Simulation summary

RPBE on rescaled r2SCAN geometries gives a free-standing 0.42 nm thick (0001) film of VSi2 (space group P6222) (2 atomic layers, 300 K, current along [10-10]) (remark: not checked against measurements) a ballistic conductance per unit width at E − E_F = -0.2 eV of 2.62 G₀/nm, a ballistic conductance per unit width at E − E_F = -0.1 eV of 1.87 G₀/nm, a ballistic conductance per unit width at E − E_F = +0.1 eV of 2.16 G₀/nm and a ballistic conductance per unit width at E − E_F = +0.2 eV of 2.70 G₀/nm. r2SCAN gives a substrate-free layer, 1.16 nm thick, parallel to the (100) plane of Ir (space group #225) (6-atomic-layer slab, ordered N adsorption on the top side at a coverage of 6.7 × 10¹⁴ atoms/cm², conduction along [011] at 300 K) (remark: not checked against measurements; the adsorbed layer is unstable against desorbing as molecules) a ballistic conductance per unit width at E − E_F = -0.2 eV of 18.6 G₀/nm, a ballistic conductance per unit width at E − E_F = -0.1 eV of 17.3 G₀/nm, a ballistic conductance per unit width at E − E_F = +0.1 eV of 18.7 G₀/nm and a ballistic conductance per unit width at E − E_F = +0.2 eV of 18.8 G₀/nm. PBEsol on rescaled r2SCAN geometries predicts that a substrate-free layer, 1.86 nm thick, parallel to the (111) plane of Cu (space group #225) (9-atomic-layer slab, ordered H adsorption on the top side at a coverage of 9 × 10¹⁴ atoms/cm², conduction along [1-21] at 300 K) (remark: not checked against measurements) has a ballistic conductance per unit width at E − E_F = -0.2 eV of 22.2 G₀/nm, a ballistic conductance per unit width at E − E_F = -0.1 eV of 21.9 G₀/nm, a ballistic conductance per unit width at E − E_F = +0.1 eV of 21.1 G₀/nm and a ballistic conductance per unit width at E − E_F = +0.2 eV of 20.8 G₀/nm. RPBE on rescaled r2SCAN geometries gives a free-standing 1.42 nm thick (100) film of Mo (space group Im-3m) (9 atomic layers, 300 K, current along [011]) (remark: not checked against measurements) a ballistic conductance per unit width at E − E_F = -0.2 eV of 16.1 G₀/nm, a ballistic conductance per unit width at E − E_F = -0.1 eV of 16.2 G₀/nm, a ballistic conductance per unit width at E − E_F = +0.1 eV of 17.9 G₀/nm and a ballistic conductance per unit width at E − E_F = +0.2 eV of 17.2 G₀/nm. RPBE on rescaled r2SCAN geometries gives a substrate-free layer, 1.3 nm thick, parallel to the (110) plane of intermetallic Al3Sc (space group #221) (thickness 9 atomic layers, two Al-terminated surfaces, T = 300 K, I ∥ [001]) (remark: not checked against measurements) a ballistic conductance per unit width at E − E_F = -0.2 eV of 10.1 G₀/nm, a ballistic conductance per unit width at E − E_F = -0.1 eV of 10.9 G₀/nm, a ballistic conductance per unit width at E − E_F = +0.1 eV of 9.53 G₀/nm and a ballistic conductance per unit width at E − E_F = +0.2 eV of 9.04 G₀/nm. RPBE on rescaled r2SCAN geometries gives a substrate-free layer, 0.7 nm thick, parallel to the (10-10) plane of Ru (space group #194) (6 atomic layers thick, both surfaces Ru-terminated and cut 0.78 Å above the subsurface layer, ordered H overlayer of 8.7 atoms nm⁻² on top, T = 300 K, current in the [1-210] direction) (remark: not checked against measurements; functionals differ widely on its moments) a ballistic conductance per unit width at E − E_F = -0.2 eV of 14.1 G₀/nm, a ballistic conductance per unit width at E − E_F = -0.1 eV of 14.5 G₀/nm, a ballistic conductance per unit width at E − E_F = +0.1 eV of 12.6 G₀/nm and a ballistic conductance per unit width at E − E_F = +0.2 eV of 13.1 G₀/nm. RPBE on rescaled r2SCAN geometries gives a substrate-free layer, 3.08 nm thick, parallel to the (10-10) plane of molybdenum phosphide (MoP) (space group #187) (P-terminated upper face, dissimilar lower face, 22 atomic layers, I ∥ [1-210] at 300 K) (remark: not checked against measurements) a ballistic conductance per unit width at E − E_F = -0.2 eV of 23.5 G₀/nm, a ballistic conductance per unit width at E − E_F = -0.1 eV of 21.8 G₀/nm, a ballistic conductance per unit width at E − E_F = +0.1 eV of 21.5 G₀/nm and a ballistic conductance per unit width at E − E_F = +0.2 eV of 21.6 G₀/nm. PBEsol on rescaled r2SCAN geometries gives a substrate-free layer, 0.59 nm thick, parallel to the (101) plane of molybdenum silicide (MoSi2) (space group #139) (6 atomic planes, both sides ending in Si 0.99 Å above the adjacent Mo plane as cut, ordered Cl overlayer adsorbed on the upper side at 7.4 atoms nm⁻², current in the [1-1-1] direction at 300 K) (remark: not checked against measurements; the adsorbed atoms are so close that they probably repel and overlap) a conductance per unit width in the ballistic limit of 2.70 G₀/nm, an area-normalized ballistic conductance of 0.354 ×10¹⁵ S/m², a bulk-normalized ballistic conductance per area of 2.28, a conductivity relative to bulk at the same constant relaxation time of 1.36 and a ballistic conductance normalised by that of the bare film for the same transport direction of 0.597. PBEsol + non-self-consistent spin-orbit coupling on rescaled r2SCAN geometries predicts that a substrate-free layer, 0.62 nm thick, parallel to the (100) plane of Au (space group #225) (number of atomic layers: 3, T: 300 K, transport axis: [001]) (remark: not checked against measurements) has a conductance per unit width in the ballistic limit of 7.80 G₀/nm, an area-normalized ballistic conductance of 0.987 ×10¹⁵ S/m², a bulk-normalized ballistic conductance per area of 1.12 and a conductivity relative to bulk at the same constant relaxation time of 1.08. PBEsol + non-self-consistent spin-orbit coupling on rescaled r2SCAN geometries gives a substrate-free layer, 1.08 nm thick, parallel to the (0001) plane of Os (space group #194) (number of atomic layers: 5, T: 300 K, transport axis: [1-100]) (remark: not checked against measurements) a ballistic conductance per unit width at E − E_F = -0.2 eV of 18.8 G₀/nm, a ballistic conductance per unit width at E − E_F = -0.1 eV of 19.6 G₀/nm, a ballistic conductance per unit width at E − E_F = +0.1 eV of 21.6 G₀/nm and a ballistic conductance per unit width at E − E_F = +0.2 eV of 21.3 G₀/nm. PBEsol on rescaled r2SCAN geometries gives a substrate-free layer, 3.07 nm thick, parallel to the (111) plane of cobalt silicide (CoSi2) (space group #225) (30 atomic layers thick, terminated on each side by Si 0.77 Å above the next Co plane before relaxation, current in the [10-1] direction at 300 K) (remark: not checked against measurements) a conductance per unit width in the ballistic limit of 29.9 G₀/nm, an area-normalized ballistic conductance of 0.756 ×10¹⁵ S/m², a bulk-normalized ballistic conductance per area of 0.941 and a conductivity relative to bulk at the same constant relaxation time of 0.765. PBEsol on rescaled r2SCAN geometries gives a substrate-free layer, 0.67 nm thick, parallel to the (110) plane of Rh (space group #225) (5-atomic-layer slab, ordered O adsorption on the top side at a coverage of 9.8 × 10¹⁴ atoms/cm², conduction along [001] at 300 K) (remark: not checked against measurements; functionals differ widely on its moments) a ballistic conductance per unit width at E − E_F = -0.2 eV of 8.79 G₀/nm, a ballistic conductance per unit width at E − E_F = -0.1 eV of 8.13 G₀/nm, a ballistic conductance per unit width at E − E_F = +0.1 eV of 8.53 G₀/nm and a ballistic conductance per unit width at E − E_F = +0.2 eV of 8.24 G₀/nm.